DFT results

According to PBEsol+DMFT, neutral antisite scandium on the barium sublattice (site 2 of 2) in trigonal Fe<sub>2</sub>ScBa<sub>3</sub>O<sub>9</sub> in P-3m1, #164 (30-atom supercell) has a largest lasting magnetic moment of any d shell in the paramagnetic regime of 4.612 μB and a largest instantaneous d-electron local moment of 4.651 μB.
At the PBEsol+DMFT level, O substituting for C (site 1 of 2) in Nb4AlC3 in P63/mmc (16.7% O) shows a largest lasting magnetic moment of any d shell in the paramagnetic regime of 0.070 μB and a largest instantaneous d-electron local moment of 1.695 μB.
At the PBEsol+DMFT level, tetragonal CoRuSrAs<sub>2</sub> in I-4m2, #119 shows a largest lasting magnetic moment of any d shell in the paramagnetic regime of 0.115 μB and a largest instantaneous d-electron local moment of 1.466 μB.
At the PBEsol+DMFT level, neutral antisite tantalum on the molybdenum sublattice in hexagonal MoTa<sub>2</sub>N<sub>3</sub> in P-62m, #189 (36-atom supercell) shows a largest lasting magnetic moment of any d shell in the paramagnetic regime of 0.288 μB and a largest instantaneous d-electron local moment of 1.782 μB.
According to PBEsol+DMFT, monoclinic CuNi<sub>3</sub> in C2/m, #12 has a largest lasting magnetic moment of any d shell in the paramagnetic regime of 0.323 μB and a largest instantaneous d-electron local moment of 1.024 μB.
At the PBEsol+DMFT level, TaMnCo2 in Fm-3m shows a largest lasting magnetic moment of any d shell in the paramagnetic regime of 3.534 μB and a largest instantaneous d-electron local moment of 3.696 μB.
According to PBEsol+DMFT, a neutral vacancy on the germanium sublattice in trigonal Ga<sub>3</sub>CoLa<sub>3</sub>Ge<sub>2</sub> in P31m, #157 (27-atom supercell) has a largest lasting magnetic moment of any d shell in the paramagnetic regime of 0.252 μB and a largest instantaneous d-electron local moment of 1.487 μB.
At the PBEsol+DMFT level, a vanadium-for-iron substitution (next to 4 Al and 4 Fe) in cubic AlFe<sub>3</sub> in Fm-3m, #225 (site fraction 1/24) shows a largest lasting magnetic moment of any d shell in the paramagnetic regime of 2.205 μB and a largest instantaneous d-electron local moment of 2.533 μB.
At the PBEsol+DMFT level, triclinic Nb<sub>2</sub>Cu<sub>3</sub>O<sub>8</sub>(010) surface in P-1, #2 (film thickness 14.4 Å) (remark: not the ground state) shows a largest lasting magnetic moment of any d shell in the paramagnetic regime of 0.925 μB and a largest instantaneous d-electron local moment of 1.367 μB.
At the PBEsol+DMFT level, tetragonal InCr<sub>2</sub>S<sub>4</sub> in I4<sub>1</sub>/amd, #141 shows a largest lasting magnetic moment of any d shell in the paramagnetic regime of 3.252 μB and a largest instantaneous d-electron local moment of 3.469 μB.
According to PBEsol+DMFT, full-Heusler AlCo<sub>2</sub>Mn(110) surface (film thickness 4.0 Å) has a largest lasting magnetic moment of any d shell in the paramagnetic regime of 3.148 μB and a largest instantaneous d-electron local moment of 3.399 μB.
According to PBEsol+DMFT, Mg11MnB4N12 in Amm2 (far pair) has a largest lasting magnetic moment of any d shell in the paramagnetic regime of 4.684 μB and a largest instantaneous d-electron local moment of 4.719 μB.
According to PBEsol+DMFT, a neutral Al vacancy (site 1 of 2) in LaFeAl2O6 in R3 (40-atom cell) (remark: not the ground state) has a largest lasting magnetic moment of any d shell in the paramagnetic regime of 4.498 μB and a largest instantaneous d-electron local moment of 4.549 μB.
According to PBEsol+DMFT, tetragonal MnYSiN(100) surface in P4/nmm, #129 (film thickness 5.4 Å) has a largest lasting magnetic moment of any d shell in the paramagnetic regime of 2.889 μB and a largest instantaneous d-electron local moment of 3.172 μB.
At the PBEsol+DMFT level, neutral interstitial oxygen in trigonal TaW<sub>2</sub>VS<sub>8</sub> in P3m1, #156 (36-atom supercell) shows a largest lasting magnetic moment of any d shell in the paramagnetic regime of 0.580 μB and a largest instantaneous d-electron local moment of 1.847 μB.
According to PBEsol+DMFT, a rhodium-for-germanium substitution in tetragonal GaMnGe in P4/nmm, #129 (site fraction 1/8) has a largest lasting magnetic moment of any d shell in the paramagnetic regime of 2.772 μB and a largest instantaneous d-electron local moment of 3.141 μB.
According to PBEsol+DMFT, neutral interstitial oxygen in monoclinic CrLi<sub>2</sub>Cl<sub>4</sub> in C2/c, #15 (28-atom supercell) (remark: not the ground state) has a largest lasting magnetic moment of any d shell in the paramagnetic regime of 3.967 μB and a largest instantaneous d-electron local moment of 4.023 μB.
At the PBEsol+DMFT level, cubic RhBaRbF<sub>6</sub> in F-43m, #216 shows a largest lasting magnetic moment of any d shell in the paramagnetic regime of 0.010 μB and a largest instantaneous d-electron local moment of 0.806 μB.
At the PBEsol+DMFT level, monoclinic Cu<sub>2</sub>NiCo in C2/m, #12 shows a largest lasting magnetic moment of any d shell in the paramagnetic regime of 1.213 μB, a largest instantaneous d-electron local moment of 1.691 μB and an effective mass enhancement of 3.043.
At the PBEsol+DMFT level, an antimony-for-iron substitution in R-phase FeBiO<sub>3</sub> (site fraction 1/8) shows a largest lasting magnetic moment of any d shell in the paramagnetic regime of 4.716 μB and a largest instantaneous d-electron local moment of 4.742 μB.
At the PBEsol+DMFT level, monoclinic TaFeSr<sub>2</sub>O<sub>6</sub>(010) surface in P2<sub>1</sub>/c, #14 (film thickness 11.2 Å) (remark: not the ground state) shows a largest lasting magnetic moment of any d shell in the paramagnetic regime of 4.697 μB and a largest instantaneous d-electron local moment of 4.726 μB.
At the PBEsol+DMFT level, Ni3Au2In2 in R-3m shows a largest lasting magnetic moment of any d shell in the paramagnetic regime of 0.102 μB, a largest instantaneous d-electron local moment of 0.970 μB and an effective mass enhancement of 1.366.
At the PBEsol+DMFT level, neutral antisite indium on the platinum sublattice (site 5 of 5) in tetragonal In<sub>3</sub>Pt<sub>12</sub>Fe in P4/mmm, #123 (32-atom supercell) shows a largest lasting magnetic moment of any d shell in the paramagnetic regime of 3.065 μB and a largest instantaneous d-electron local moment of 3.184 μB.
According to PBEsol+DMFT, cubic Sn<sub>2</sub>Ti<sub>6</sub>O(111) surface in Fm-3m, #225 (film thickness 9.5 Å) has a largest lasting magnetic moment of any d shell in the paramagnetic regime of 0.560 μB, a largest instantaneous d-electron local moment of 1.730 μB and an effective mass enhancement of 1.486.
At the PBEsol+DMFT level, orthorhombic Nb<sub>2</sub>ZrC<sub>3</sub> in Immm, #71 shows a largest lasting magnetic moment of any d shell in the paramagnetic regime of 0.062 μB, a largest instantaneous d-electron local moment of 1.650 μB and an effective mass enhancement of 1.043.
At the PBEsol+DMFT level, Fe3GaGe2 in P6/mmm shows a largest lasting magnetic moment of any d shell in the paramagnetic regime of 1.277 μB and a largest instantaneous d-electron local moment of 2.052 μB.
At the PBEsol+DMFT level, Fe3Ge in Pm-3m shows a largest lasting magnetic moment of any d shell in the paramagnetic regime of 1.761 μB and a largest instantaneous d-electron local moment of 2.312 μB.
At the PBEsol+DMFT level, rhombohedral RuLaBa<sub>2</sub>O<sub>6</sub> in R-3, #148 (remark: not the ground state) shows a largest lasting magnetic moment of any d shell in the paramagnetic regime of 2.403 μB and a largest instantaneous d-electron local moment of 2.711 μB.
At the PBEsol+DMFT level, rhombohedral VMgN<sub>2</sub>(10-10) surface in R-3m, #166 (film thickness 5.0 Å) shows a largest lasting magnetic moment of any d shell in the paramagnetic regime of 1.142 μB and a largest instantaneous d-electron local moment of 1.871 μB.
According to PBEsol+DMFT, hexagonal Co<sub>5</sub>W in P-62m, #189 has a largest lasting magnetic moment of any d shell in the paramagnetic regime of 0.345 μB, a largest instantaneous d-electron local moment of 1.502 μB and an effective mass enhancement of 1.612.
At the PBEsol+DMFT level, monoclinic Pt<sub>6</sub>Pd in C2/m, #12 shows a largest lasting magnetic moment of any d shell in the paramagnetic regime of 0.076 μB, a largest instantaneous d-electron local moment of 0.766 μB and an effective mass enhancement of 1.014.
According to PBEsol+DMFT, trigonal AgCuTiF<sub>8</sub> in P3m1, #156 has a largest lasting magnetic moment of any d shell in the paramagnetic regime of 0.983 μB, a largest instantaneous d-electron local moment of 0.994 μB and an effective mass enhancement of 1.000.